{"formula": "HfSi", "case": "(001)-oriented film, slab thickness of about 8 Å", "xc": "PBEsol", "workfunction [eV]": 4.10}